Calculated properties

Crystal; Space group; Theory; Result; experimental value
Ca2H3O6Sb; No. 8; DFT-HSE06; "calculated smallest valence-to-conduction band separation at the same k-point 5.25 eV; calculated band gap with SOC 5.13 eV"; -
LiSbTe2; No. 166; r²SCAN+rVV10; calculated smallest valence-to-conduction band separation at the same k-point 1.00 eV; -
B2BaO6Si; No. 1; DFT-HSE06; calculated smallest valence-to-conduction band separation at the same k-point 7.70 eV; -
beryllium tungstate; No. 13; DFT-r2SCAN; calculated smallest valence-to-conduction band separation at the same k-point 3.80 eV; -
molybdenum(IV) selenide; No. 160; HSE06+D3; "calculated smallest valence-to-conduction band separation at the same k-point 2.11 eV; ρ_calc 7.47 g/cc"; "MoSe2 (P63/mmc): smallest direct gap 1.57 eV (300 K, A exciton transition energy, exciton binding not added); MoSe2 (hexagonal, P63/mmc): density 6.9 g/cm³ (298 K)"
Br8Ca3Cd; No. 166; DFT-HSE06; calculated smallest valence-to-conduction band separation at the same k-point 4.28 eV; -
Cl6Li2U; No. 162; DFT-r2SCAN; calculated smallest valence-to-conduction band separation at the same k-point 0.96 eV; -
GeRb2S3; No. 12; DFT-HSE06; calculated smallest valence-to-conduction band separation at the same k-point 3.49 eV; -
HI2Rb; No. 140; DFT-HSE06; calculated smallest valence-to-conduction band separation at the same k-point 4.83 eV; -
BaGe2HgSe6; No. 1; DFT-HSE06; calculated smallest valence-to-conduction band separation at the same k-point 2.42 eV; -
LaAgF4; P21/m; DFT-HSE06; calculated smallest valence-to-conduction band separation at the same k-point 4.73 eV; -
Li2S4SbY; No. 5; DFT-HSE06; "calculated smallest valence-to-conduction band separation at the same k-point 1.34 eV; ρ_calc 3.54 g/cc; energy relative to the most stable decomposition products 14 meV/atom"; -
SeO2; P42/mbc; DFT-HSE06; calculated smallest valence-to-conduction band separation at the same k-point 5.34 eV; -
CsWF7; R3; DFT-HSE06; calculated smallest valence-to-conduction band separation at the same k-point 6.45 eV; -
sodium iodate; No. 161; DFT-HSE06; calculated smallest valence-to-conduction band separation at the same k-point 3.96 eV; -
Rb3TaO4; Pnma; r²SCAN+rVV10; calculated smallest valence-to-conduction band separation at the same k-point 4.23 eV; -
Co2CsNbSe6; No. 5; DFT-HSE06; calculated smallest valence-to-conduction band separation at the same k-point 1.11 eV; -
I2Pb2Te; No. 156; DFT-HSE06; calculated smallest valence-to-conduction band separation at the same k-point 1.94 eV; -
cubic potassium hexachlorohafnate(IV); -; DFT-HSE06; calculated smallest valence-to-conduction band separation at the same k-point 5.33 eV; -
potassium germanium tribromide; No. 161; DFT-HSE06; calculated smallest valence-to-conduction band separation at the same k-point 2.33 eV; -
thallium monofluoride; No. 216; DFT-HSE06; calculated smallest valence-to-conduction band separation at the same k-point 3.82 eV; -
potassium iodate; No. 62; DFT-r2SCAN; calculated smallest valence-to-conduction band separation at the same k-point 4.58 eV; KIO3 (P1): optical gap 4.02 eV (single crystal, 298 K, optical absorption edge)
SnIBr; Pnma; DFT-HSE06; calculated smallest valence-to-conduction band separation at the same k-point 3.06 eV; -
BiAsO4; P21/c; DFT-HSE06; calculated smallest valence-to-conduction band separation at the same k-point 4.94 eV; -